Computed values

Crystal & Symmetry & Case & Functional & Remark & Result \\
\hline
bare ruthenium(0001) & - & reaction Ru(C6H6)(chd) → Ru(chd)* + C6H6* (Ru(C6H6)(chd) = (benzene)(1,3-cyclohexadiene)ruthenium), 10 Pa gas pressure, 1.01 nm² cell & transition-state theory on rev-vdW-DF2//r2SCAN+rVV10 & this method missed its lab check on sticking probabilities; a higher saddle may lie on the way; crowded by its periodic images; the adsorbed molecule has a nearly broken bond; the product can fall back, so it assumes a further step that takes 1 s; the saddle covers only part of the step; with estimated vibrations & log₁₀ of the net reaction rate per surface site (s⁻¹) at 150 °C, side reactions ignored 3.0; log₁₀ of the net reaction rate per surface site (s⁻¹) at 250 °C, side reactions ignored 3.3; log₁₀ of the net reaction rate per surface site (s⁻¹) at 350 °C, side reactions ignored 3.0; log₁₀ of the net reaction rate per surface site (s⁻¹) at 450 °C, side reactions ignored 2.8 \\
Janus S–W–Te monolayer (H-WSTe) placed S face down on single-layer WSe2 with the AbA CbC stacking pattern & - & stacking listed bottom to top, anions in uppercase, layers strained to a common in-plane lattice constant & HSE06 on r2SCAN+rVV10 geometries & not checked against measurements & calculated band-gap energy 1.08 eV \\
an isolated pair of neutral Si and Lu atoms & - & lowest electronic state found, relative to the separate atoms & scalar-relativistic LDA & not checked against measurements & interaction potential at an internuclear distance of 2 Å -1.080 eV; interaction potential at an internuclear distance of 2.2 Å -2.599 eV \\
Ga2O3 with an amorphous structure & - & Ga atom (bonded to 5 O; to 4 O without the defect; 3.53 Å from the defect) at an O vacancy (charge +2; the missing O was bonded to 3 Ga; nearest metals Ga at 2.6 Å, Ga at 2.8 Å, Ga at 2.8 Å, Ga at 3.0 Å and Ga at 3.2 Å) & HSE06 on r2SCAN geometries & such values missed their lab check; a learned potential made the glass & NQCC C_Q for Ga-71 14.9 MHz \\
AuAl2 & Fm-3m, No. 225 & interstitial C (C_i), energetically preferred site, C with 4 Al and 1 Au neighbors & DFT (r2SCAN) & - & closest C-Al contact 2.05 Å; closest C-Au contact 2.09 Å; distance between the C atom and the closest Au site of the perfect lattice 1.42 Å \\
Si(100)-(2×1):H,NH2 (one of each per dimer, NH2 at the same end of every dimer in a row) & - & band of the symmetric N-H stretch of NH2 bonded to Si (4 modes per cell) at the reacting site before the step N-H* + HfCl4 → N-HfCl3* + HCl, 1.2 nm² supercell & DFT (PBEsol) & not checked against measurements & IR intensity per cell from the dynamic dipole normal to the surface 16 km/mol \\
polar orthorhombic (Pca21) ZrO2 with Lu on 12.5% of the cation sites and Nb on 12.5% of the cation sites & - & stress-free, one quasi-random Zr24Lu4Nb4O64 cell, uniform polarization reversal with oxygen crossing the cation planes, through Pbcm & HSE06 on r2SCAN+rVV10 geometries & - & calculated band-gap energy (at the transition state) 4.57 eV \\
bare RuAl(110) & - & Si atom (in C2H6Si; bonded to 2 C, and to 2 Ru of the surface) of reacted SiMe2Cl2 (split into C2H6Si (on Ru) and 2 × Cl (on Al and Ru)), coverage 1.00 per nm² & r2SCAN on r2SCAN+rVV10 geometries & other products may be lower & ground-state Bader charge of Si 1.83 e; net Bader charge of the core-ionized silicon atom, core-hole charge included 0.76 e; adsorbate Bader electron gain in the core-hole state (overstates charge transfer) 1.41 \\